DFT results

compound, system, theory, remark, "log10 θ_mol,eq (fractional, non-reactive) at 250 °C"
"methylated amorphous SiO2 (a model of SiOCH), with 2.8 Si-CH3 and 1.4 OH per nm²", "RuO4 adsorbed on a full inhibitor layer of (dimethylamino)dimethyl(octyl)silane (bound by SiMe2(nOct)(NMe2) + H* → SiC10H23* + C2H7N; 0.7 per nm²), 1.45 nm² cell, gas at 10 Pa", transition-state theory on HSE06-D3(BJ)//r2SCAN+rVV10, not checked against measurements; one patch of a glass that a learned potential made; the slab may have a lower form; with estimated vibrations, -7.8